Calculated properties

compound  space group  case  method  lattice thermal conductivity [W/(m K)]  isotopically pure lattice thermal conductivity [W/(m K)]  lattice thermal conductivity in 100 nm grains [W/(m K)]  lattice thermal diffusivity [mm²/s]  isochoric heat capacity [MJ/(m³ K)]  heat capacity weighted anharmonic linewidth percent of frequency
MnCrTi(PO4)3  R3c  at 300 K  r²SCAN+U  3.0  3.0  2.4  1.4  2.21  2.7
CrSnO(BO3)  Pnma  at 600 K  r²SCAN+U  4.6  4.6  3.0  1.5  3.00  2.6